Computed values

With PBEsol+DMFT, we obtain for a (0001) slab of Fe-Co compound Fe5Co2 (R-3m) (thickness t = 11.3 Å) a highest long-lived on-site d-electron moment in the paramagnetic (PM) phase of 2.613 μ_B and a max. instantaneous d moment of 2.808 μ_B. With PBEsol+DMFT, we obtain for a (001) slab of MoSi2O6 (C2/c) (thickness t = 4.9 Å) a highest long-lived on-site d-electron moment in the paramagnetic (PM) phase of 1.808 μ_B and a max. instantaneous d moment of 2.154 μ_B. Calculations on the lanthanum cobalt nitride LaCoN3 (C2/m) with PBEsol+DMFT yield a highest long-lived on-site d-electron moment in the paramagnetic (PM) phase of 0.113 μ_B and a max. instantaneous d moment of 1.371 μ_B. With PBEsol+DMFT, we obtain for CoTeBr (R3m) a highest long-lived on-site d-electron moment in the paramagnetic (PM) phase of 0.036 μ_B and a max. instantaneous d moment of 1.358 μ_B.